Task: estimate the PET-OMAD-S (machine-learned potential) result for tetragonal Ir2LaGeSi [I4mm].
Answer: formation energy from the elements -0.96 eV atom⁻¹

Q: What does r²SCAN+rVV10 give for a neutral Bi-on-In antisite (next to 4 Ag, 3 Bi and 8 In) in Ag2In3Bi [Fmm2] (36-atom cell, from the pure elements)?
A: The E_f is 0.42 eV.

Q: What does PBEsol give for orthorhombic InZnNO [Pca21]?
A: The formation energy from the elements is -0.70 eV atom⁻¹.

Q: What does MACE-MPA-0 (machine-learned potential) give for the (010) surface of CoNiSi2 [Pmc21] (17.3 Å film)?
A: The γ_surf is 2.96 J/m².

Q: What does N12-SX give for orthorhombic AlCsH2(100) [Cmcm] (5.9 Å film)?
A: The calculated bandgap energy is 0.85 eV.

Task: estimate the PBEsol result for neutral In on the Sc site in cubic InCoIrSc [F-43m] (32-atom cell, from the pure elements).
Answer: E_f 1.82 eV

Q: What does r2SCAN give for trigonal Au4Y2Mg3(10-10) [P-3m1] (16.4 Å film) (remark: doubtful: the cells may differ in a second way, such as a distortion that only some of them made, so their differences needn't come from the stated change)?
A: The work function Φ is 3.44 eV.

Task: estimate the r2SCAN result for trigonal ordered Hf0.5Zr1.5N [P-3m1].
Answer: density of electronic states g(E) within roughly 0.4 eV on either side of the Fermi level 0.669 states/eV per atom

Q: What does PBEsol give for hexagonal Ga3Pd2Y3Ge(10-10) [P-62m] (6.4 Å film)?
A: The γ_surf is 1.48 J/m².

Task: estimate the PBEsol result for a neutral Zr vacancy in Zr2PtPdGa2 [P-6m2] (36-atom cell).
Answer: density of electronic states g(E) within roughly 0.4 eV on either side of the Fermi level 0.608 states/eV per atom

Q: What does PBEsol give for Se substituting for Ge in Ni2GeO4 [Fd-3m] (1 in 8)?
A: The total spin moment ms of the cell is 32 μB and the maximum local spin moment is 1.562 μB.

Task: estimate the r2SCAN result for a neutral missing Ti atom (13-fold site) in hexagonal Ga2CuTi6 [P-62m] (27-atom cell, from the pure elements).
Answer: E_f 2.89 eV

Task: estimate the rev-vdW-DF2 result for tetragonal Al3Rh2Nb(110) [P4/mmm] (10.4 Å film) (remark: doubtful: it includes the strain energy of another functional's geometry).
Answer: γ_surf 2.11 J/m²

Q: What does LDA give for trigonal Cu2UP2(11-20) [P-3m1] (3.8 Å film)?
A: The work function Φ is 4.05 eV.

Q: What does PBEsol give for rhombohedral Ga4Cu2NiSr(10-10) [R-3m] (3.6 Å film)?
A: The density of electronic states g(E) within roughly 0.2 eV on either side of the Fermi level is 0.564 states/eV per atom.

Q: What does MACE-MPA-0 (machine-learned potential) give for tetragonal PdIrGe [P4/nmm]?
A: The formation energy from the elements is -0.26 eV atom⁻¹.

Task: estimate the HSE06 result for neutral In on the Pd site (site 4 of 5) in tetragonal InPd14Sb [P4/mmm] (32-atom cell, from the pure elements) (remark: doubtful: it includes the strain energy of another functional's geometry).
Answer: E_f -2.56 eV

Q: What does r2SCAN give for MgHgZnS3 [Imm2]?
A: The atomic volume is 22.6 Å³/atom.

Q: What does HSE06 give for Cl substituting for O in Cs3IrO4 [I4/mmm] (1 in 16)?
A: The calculated maximum gap around the Fermi energy is 1.296 eV, the calculated energy gap between occupied and unoccupied states is 1.296 eV, the total spin moment ms of the cell is 7 μB and the maximum local spin moment is 0.811 μB.

Task: estimate the HSE06 result for hexagonal RuO3 [P6322] (remark: doubtful: it includes the strain energy of another functional's geometry).
Answer: formation energy from the elements -0.43 eV atom⁻¹

Q: What does optPBE-vdW give for monoclinic Rh2Ta [C2/m]?
A: The density of electronic states g(E) within roughly 0.4 eV on either side of the Fermi level is 1.145 states/eV per atom.

Q: What does PBEsol give for tetragonal ordered Sc0.8Al0.2N [I4/m]?
A: The calculated energy gap between occupied and unoccupied states is 0.165 eV.

Q: What does MEAM (force field) give for MnFe4 [I4/mmm]?
A: The elastic stiffness c44 is 110.9 GPa, the polycrystalline Poisson's ratio ν (Hill average) is 0.290, the polycrystalline longitudinal sound velocity is 5.866 km s⁻¹, the speed of sound (shear waves, polycrystal) is 3.192 km s⁻¹ and the Debye temperature from elastic constants is 465.2 K.

Task: estimate the r²SCAN+SOC result for monoclinic Ni2CoSe4(001) [C2/m] (5.3 Å film).
Answer: work function Φ 5.35 eV